Computed values

AlAs(110) (clean surface), reaction Te(C2H5)2(g) → TeC2H5* + C2H5* (dissociative adsorption; TeC2H5 goes to the As atom and C2H5 to the Al atom) at two bonded surface atoms (bare Al and bare As), 1.36 nm² surface cell by r2SCAN+rVV10 -> saddle-point distance R(Te···As) of the bond formed in the reaction 3.21 Å, saddle-point distance R(C···Al) of the bond formed in the reaction 2.12 Å, saddle-point distance R(Te···C) of the bond broken in the reaction 2.99 Å